DFT results

amorphous InGaZnO4, metal with a share of the trapped electrons at interstitial H (charge -1; with two electrons trapped on metals); LAK on r2SCAN geometries (remark: such values missed their lab check, which had only other elements; a learned potential made the glass; some sites may ionize in a larger cell; some sites aren't minima in HSE06; most sites include a lasting rearrangement of the glass; most sites are probably less stable than at charge +1); mean absolute ¹¹⁵In NQCC (C_Q) for the 32 sites with 4 O in the first coordination shell: 276 MHz; mean absolute ¹¹⁵In NQCC (C_Q) for the 14 sites with 5 O in the first coordination shell: 215 MHz